Simulation summary

According to r²SCAN molecular dynamics, one impact of a neutral 14 eV Ar atom on graphite cut parallel to the (0001) plane (incident axis tilted 45° from the surface normal, two top-layer C atoms 1.26 and 0.43 Å off axis, slab T = 0 K) (remark: not checked against measurements; one trajectory, not a mean) has a number of substrate bonds left broken of 0.00.
According to r²SCAN molecular dynamics, one impact of a neutral 4 eV Xe atom on clean Pt(111) (incident axis tilted 45° from the surface normal, two top-layer Pt atoms 1.40 and 1.12 Å off axis, slab T = 0 K) (remark: not checked against measurements; one trajectory, not a mean) has a number of substrate bonds left broken of 0.00.
According to r²SCAN molecular dynamics, one impact of a neutral 35 eV Ar atom on Cl-passivated 2×1 Si(100) surface with each dimer atom capped by a single Cl (incident along the normal, aimed at a point 0.1 Å from the highest Si atom, on a line that passes 0.75 Å from Cl 1.9 Å above the top and 0.10 Å from Si at the top, slab at 0 K) (remark: not checked against measurements; one trajectory, not a mean) has a number of the slab's bonds left broken (between the atoms that remain, after relaxing) of 3 and a number of new bonds in the slab (between the atoms that remain, after relaxing) of 3.
According to r²SCAN molecular dynamics, one impact of a neutral 25 eV He atom on clean W(100) (incident along the normal, on a line that passes 1.27 Å from W at the top and 1.01 Å from W 1.5 Å below the top, slab at 0 K) (remark: not checked against measurements; one trajectory, not a mean) has a number of substrate bonds left broken of 0.00.
According to r²SCAN molecular dynamics, one impact of a neutral 15 eV Ar atom on NH2- and NH-terminated a-Si3N4 (rearranged structure) (incident along the normal, on a line that passes 1.12 Å from N 4.2 Å below the top and 0.41 Å from Si 5.2 Å below the top, slab at 0 K) (remark: not checked against measurements; a longer run might end differently; one trajectory, not a mean; a learned potential made the glass) has a number of substrate bonds left broken of 0.00.
According to r²SCAN molecular dynamics, one impact of a neutral 25 eV Ar atom on pristine Si0.5Ge0.5(100) in the p(2×2) asymmetric-dimer configuration (incident along the normal, aimed at a point 0.1 Å from the middle of the widest gap between the top atoms, on a line that passes 0.51 Å from Ge 2.9 Å below the top and 1.52 Å from Ge 4.3 Å below the top, slab at 0 K) (remark: not checked against measurements; one trajectory, not a mean) has a number of the slab's bonds left broken (between the atoms that remain, after relaxing) of 6 and a number of new bonds in the slab (between the atoms that remain, after relaxing) of 6.
At the r²SCAN molecular dynamics level, one impact of a neutral 35 eV Ar atom on clean monoclinic HfO2(-111) surface (incident along the normal, aimed at a point 0.1 Å from the highest atom, which is O, on a line that passes 0.10 Å from O at the top and 1.82 Å from Hf 0.9 Å below the top, slab at 0 K) (remark: not checked against measurements; one trajectory, not a mean) shows a number of the slab's bonds left broken (between the atoms that remain, after relaxing) of 3 and a number of new bonds in the slab (between the atoms that remain, after relaxing) of 4.
At the r²SCAN molecular dynamics level, one impact of a neutral 25 eV Ar atom on Mo(110), with half a layer of O in threefold hollows (2×1) (incident along the normal, aimed at a point 0.1 Å from the highest Mo atom, on a line that passes 1.77 Å from O 1.1 Å above the top and 1.78 Å from O 1.1 Å above the top, slab at 0 K) (remark: not checked against measurements; one trajectory, not a mean) shows a number of substrate bonds left broken of 0.00.
At the r²SCAN molecular dynamics level, one impact of a neutral 25 eV Cl atom on clean Ru(0001) (θi = 0° from the normal, aim point 0.1 Å off the topmost Ru, impact parameter b = 0.10 Å (top Ru) and 1.48 Å (Ru, 2.0 Å deep), T_slab = 0 K) (remark: not checked against measurements; one trajectory, not a mean) shows a number of substrate bonds left broken of 0.00.
According to r²SCAN molecular dynamics, one impact of a neutral 35 eV Ar atom on clean MgO(100) surface (incident along the normal, on a line that passes 1.09 Å from O at the top and 1.11 Å from Mg at the top, slab at 0 K) (remark: not checked against measurements; one trajectory, not a mean) has a number of substrate bonds left broken of 0.00.
At the r²SCAN molecular dynamics level, one impact of a neutral 5 eV H atom on monolayer of MoS2 (incident along the normal, on a line that passes 1.44 Å from S at the top and 1.89 Å from S at the top, slab at 0 K) (remark: not checked against measurements; one trajectory, not a mean) shows a number of substrate bonds left broken of 0.00.
At the r²SCAN molecular dynamics level, one impact of a neutral 50 eV Ar atom on a-SiO2 with 1.4 free OH/nm² (incident at 75° from the normal, on a line that passes 1.57 Å from O 0.6 Å below the top and 1.87 Å from O 0.4 Å below the top, slab at 0 K) (remark: not checked against measurements; one trajectory, not a mean; a learned potential made the glass) shows a number of substrate bonds left broken of 0.00.